a-SiO2 with OH:Si = 1:6 (Si36O75H6 cell), one Cl2 molecule, most favorable site in one cell, center to nearest glass atom 3.11 Å before insertion, shortest contact after insertion 2.66 Å for Cl–O, no thermal motion
functional: r²SCAN+rVV10
remark: the glass is a bond-switching model
harmonic vibrational frequency of the guest's highest mode with the glass atoms frozen: 540 cm⁻¹
2nd highest harmonic frequency of the guest (host atoms fixed): 120 cm⁻¹
rigid-host harmonic frequency ω of guest mode 3 (in descending order of frequency): 110 cm⁻¹
ω_harm of the guest (4th highest mode, fixed host): 90 cm⁻¹
ω_harm of the guest (5th highest mode, fixed host): 70 cm⁻¹
ω_harm of the guest (6th highest mode, fixed host): 60 cm⁻¹

a-GeS2, one NH3 molecule, most favorable site in one cell, center to nearest glass atom 2.14 Å before insertion, shortest contact after insertion 1.99 Å for N–Ge, no thermal motion
functional: r²SCAN+rVV10
remark: a learned potential made the glass; bonds of the glass change
ω_harm of the guest (7th highest mode, fixed host): 810 cm⁻¹
ω_harm of the guest (8th highest mode, fixed host): 790 cm⁻¹
ω_harm of the guest (9th highest mode, fixed host): 460 cm⁻¹
ω_harm of the guest (10th highest mode, fixed host): 270 cm⁻¹
ω_harm of the guest (11th highest mode, fixed host): 240 cm⁻¹
ω_harm of the guest (12th highest mode, fixed host): 200 cm⁻¹